Compound  System  Functional  Closest bonding distance of adsorbate Cl to surface Ga [Å]  Largest change in silicon-chlorine bond length on adsorption [Å]
SiMe3Cl adsorbed on bare GaP(110)  coverage 0.80 per nm², intact  r2SCAN+rVV10  2.62  0.056